DFT results

## ZrSi2 [Cmcm], free-standing 1.73 nm thick (010) film, 11 atomic layers, both faces Si-terminated and cut 2.14 Å above the next Zr layer, 300 K, current along [100]
PBEsol on rescaled r2SCAN geometries results
remark: not checked against measurements
ballistic conductance per width (Fermi level shifted by -0.2 eV): 13.0 G₀/nm
ballistic conductance per width (Fermi level shifted by -0.1 eV): 12.4 G₀/nm
ballistic conductance per width (Fermi level shifted by +0.1 eV): 11.3 G₀/nm
ballistic conductance per width (Fermi level shifted by +0.2 eV): 11.4 G₀/nm